DFT-r2SCAN gives the sodium interstitial in monoclinic dysprosia in C2/m (remark: 4f moments left out) a ΔV on adding one Na atom of 7.1 Å3 and a change in total magnetic moment of the cell on adding one Na atom of 0.00 μ_B.